When HfZr2Rh6Ga3 [#71] (P = 7.5 GPa) is calculated with SevenNet-0 (machine-learned potential), the lowest zone-centre optic mode frequency (negative when imaginary) is 63.34 cm⁻¹.